* N substituting for O near the a-HfO2/a-InGaZn4O7 interface, 0.5 Å into the amorphous InGaZn4O7 from interface 1: r²SCAN (remark: one site in one model; shallow levels aren't counted) equilibrium charge state for E_F = E_VBM of a-InGaZn4O7 1 e, stable charge state at the CBM of amorphous InGaZn4O7 -1 e
* V_Zn–2H near the a-Al2O3/a-InGaZn4O7 interface, 2.4 Å into the amorphous InGaZn4O7 from interface 1: HISS (remark: one site in one model; shallow levels aren't counted) equilibrium charge state for E_F = E_VBM of a-InGaZn4O7 1 e, stable charge state at the CBM of amorphous InGaZn4O7 0.00 e